Si₂H₆ adsorbed on clean cubic TaN(100) (distorted), molecular adsorbate, areal density 0.65 nm⁻² by rev-vdW-DF2 (remark: distant slab atoms move, so it may depend on the cell's size; the thin slab distorts; the surface is metastable, as it has a lower form; at best metastable, as a reacted form is lower in r2SCAN+rVV10) -> shortest adsorbate–surface Si–N distance 1.76 Å
C_Se substitutional impurity in free-standing monolayer SnSe with a puckered honeycomb lattice by r2SCAN+rVV10 + spin-orbit coupling (remark: an unsure charge correction; such values missed their lab check) -> (0/+2) thermodynamic transition level above the valence band edge -0.18 eV, (0/+2) thermodynamic transition level below the conduction band edge 1.48 eV, defect level ε(+2/0) with respect to the vacuum level -4.83 eV, (-2/0) thermodynamic transition level above the valence band edge 0.71 eV, (-2/0) thermodynamic transition level below the conduction band edge 0.59 eV, defect level ε(0/-2) with respect to the vacuum level -3.93 eV
dissociation of adsorbed CoCl₂ into CoCl* and Cl* on Si-terminated CoSi₂(111) by r2SCAN+rVV10//rev-vdW-DF2 (remark: the same calculation in rev-vdW-DF2 missed its lab check) -> forward activation barrier from the adsorbed reactant 0.30 eV, Ea,app (from the gas-phase reactant) -2.69 eV
diamond cubic Si (space group Fd-3m), As on Si's site next to interstitial Cl, in its lowest form at each charge by r2SCAN -> lowest eigenvalue of the elastic dipole tensor in charge state 0 (positive for lattice expansion) 4.0 eV, middle principal value of the elastic dipole tensor Pij at q = 0 (positive = expands the crystal) 5.6 eV, largest eigenvalue of the defect force-dipole tensor at charge 0 (positive when the defect expands the lattice) 29.7 eV